Within r2SCAN+rVV10, SnAsTe3 [R3m] is found to have a net magnetic moment μ of 0.0 μB/atom.

Within DFT-r2SCAN, monoclinic Ba$_2$GaSn$_3$ [No. 8] is found to have a net magnetic moment μ of 0.0 μB/atom.

IrCuAl2 [Fm-3m] was studied in DFT-r2SCAN, where its net magnetic moment μ equals 0.0 μB/atom.

orthorhombic Li$_2$(OH)I [No. 62] was studied in r2SCAN+rVV10, where its net magnetic moment μ equals 0.0 μB/atom.

Within DFT-r2SCAN, hexagonal MgHg$_3$In$_2$ [No. 187] is found to have a net magnetic moment μ of 0.0 μB/atom.

orthorhombic Sr$_2$Ta$_2$O$_7$ [No. 63] was studied in DFT-HSE06, where its net magnetic moment μ equals 0.0 μB/atom.

Within HSE06+D3, Sn2Te3 [Pnma] is found to have a net magnetic moment μ of 0.0 μB/atom.

Within r2SCAN+rVV10, orthorhombic Hg$_4$Te$_3$Se [No. 31] is found to have a net magnetic moment μ of 0.0 μB/atom.

orthorhombic IrPdB [No. 43] was studied in DFT-r2SCAN, where its net magnetic moment μ equals 0.0 μB/atom.

Sc2OsRh [Fm-3m] was studied in DFT-r2SCAN, where its net magnetic moment μ equals 0.0 μB/atom.

monoclinic SnPN$_3$ [No. 4] was studied in DFT-HSE06, where its net magnetic moment μ equals 0.0 μB/atom.

Within r2SCAN+rVV10, CrO(PO4) [Pnma] is found to have a net magnetic moment μ of 0.0 μB/atom.

Cd5Se4S [I-4] was studied in r2SCAN+rVV10, where its net magnetic moment μ equals 0.0 μB/atom.

Within r2SCAN+U, YbMnO3 [Pnma] (remark: the magnetic order is undecided) is found to have a net magnetic moment μ of 0.6 μB/atom.

tetragonal AcHg$_6$ [No. 123] was studied in DFT-r2SCAN, where its net magnetic moment μ equals 0.0 μB/atom.

Within DFT-r2SCAN, rhombohedral BaHf(BO$_3$)$_2$ [No. 148] is found to have a net magnetic moment μ of 0.0 μB/atom.

Within r2SCANh, monoclinic Cd$_2$Zn$_2$TeSe$_3$ [No. 5] is found to have a net magnetic moment μ of 0.0 μB/atom.

Within DFT-r2SCAN, rhombohedral Mn$_2$AlCr$_3$S$_8$ [No. 166] is found to have a net magnetic moment μ of 0.0 μB/atom.

hexagonal ScTi$_3$ [No. 194] was studied in DFT-r2SCAN (remark: the magnetic order is undecided), where its net magnetic moment μ equals 0.0 μB/atom.

Within DFT-r2SCAN, orthorhombic Zr$_2$GeSi$_3$ [No. 59] is found to have a net magnetic moment μ of 0.0 μB/atom.

tetragonal Tm$_2$Mn$_3$Ge$_5$ [No. 128] was studied in DFT-r2SCAN (remark: 4f moments left out), where its net magnetic moment μ equals 0.3 μB/atom.

Within r2SCAN+U, Ag2MgO4 [I41/amd] is found to have a net magnetic moment μ of 0.0 μB/atom.

Within DFT-r2SCAN, monoclinic Hf$_3$ZrO [No. 8] is found to have a net magnetic moment μ of 0.0 μB/atom.

Within DFT-r2SCAN, hexagonal ScIr$_3$B$_2$ [No. 189] (remark: the magnetic order is undecided) is found to have a net magnetic moment μ of 0.0 μB/atom.

trigonal ZrAl$_4$C$_4$ [No. 164] was studied in DFT-r2SCAN, where its net magnetic moment μ equals 0.0 μB/atom.

orthorhombic Sc$_3$Sb$_2$Se [No. 71] was studied in DFT-PBEsol, where its net magnetic moment μ equals 0.0 μB/atom.

Fe3GaSn2 [P6/mmm] was studied in DFT-r2SCAN, where its net magnetic moment μ equals 0.0 μB/atom.

PbGe3Te4 [R3m] was studied in r2SCAN+rVV10, where its net magnetic moment μ equals 0.0 μB/atom.

Within DFT-r2SCAN, YbF2 [Fm-3m] is found to have a net magnetic moment μ of 0.0 μB/atom.

tetragonal ZnIn$_2$SnP$_4$ [No. 82] was studied in r2SCAN+rVV10, where its net magnetic moment μ equals 0.0 μB/atom.

Within DFT-r2SCAN, orthorhombic Ba$_3$Pd$_6$Pb$_5$ [No. 71] is found to have a net magnetic moment μ of 0.0 μB/atom.

Within DFT-r2SCAN, orthorhombic SbO$_2$(OH) [No. 43] is found to have a net magnetic moment μ of 0.0 μB/atom.